Computed values

Within r2SCAN, 4H-SiC (P63mc) with a substitutional Cd concentration of 3.0×10²¹/cm³ (6.25% of C lattice sites) (ordered array of neutral impurities on hexagonal (h) sites, 4 nearest-neighbor Si, pure host's r2SCAN lattice, local symmetry 3m, spin-orbit coupling neglected) (remark: not checked against measurements; the structure may be peculiar to so small a cell; another form is close in energy, and other methods may prefer it; one dopant per cell can't show mixed charge states) is found to have a free-carrier-to-dopant ratio n_free/N_dop (carriers in host bands) of 0.00. crystalline GaAs (F-43m) containing 6.25 Y_Ga impurities per hundred Ga sites (1.4×10²¹ cm⁻³) (neutral dopants arranged periodically, fixed undoped r2SCAN cell, without spin-orbit interaction) was studied in HSE06 on r2SCAN geometries (remark: not checked against measurements), where its free-carrier-to-dopant ratio n_free/N_dop (carriers in host bands) equals 0.00, its computed undoped host band gap equals 1.300 eV and its computed HOMO–LUMO gap of the doped supercell over the sampled k-points equals 1.525 eV. heavily lead-doped 3C-SiC (F-43m) with 1.56% carbon-site substitution (7.6×10²⁰ cm⁻³) (neutral dopants arranged periodically, fixed undoped r2SCAN cell, without spin-orbit interaction) was studied in TASK on r2SCAN geometries (remark: not checked against measurements), where its free-carrier-to-dopant ratio n_free/N_dop (carriers in host bands) equals 0.00. α-Ga2O3 (R-3c) with In on 6.25% of the Ga sites (2.6×10²¹ cm⁻³) (periodic array of neutral dopants, at the undoped r2SCAN lattice, no spin-orbit coupling) was studied in LAK on r2SCAN geometries (remark: not checked against measurements), where its free-carrier-to-dopant ratio n_free/N_dop (carriers in host bands) equals 0.00.